Computed values

trigonal potassium hexafluorogermanate
functional: r²SCAN, of the electrons alone, at long wavelengths
birefringence magnitude: 0.012
optical refractive index: 1.434
measured: refractive index = 1.381 (at 589 nm, least principal value)

K2SeO3 in P-3
functional: HSE06, of the electrons alone, at long wavelengths
birefringence magnitude: 0.053
optical refractive index: 1.547

Ca2SbI in R-3m
functional: r²SCAN, of the electrons alone, at long wavelengths
birefringence magnitude: 0.164
optical refractive index: 2.473

BiBa2I in R-3m
functional: r²SCAN, of the electrons alone, at long wavelengths
birefringence magnitude: 0.244
optical refractive index: 2.550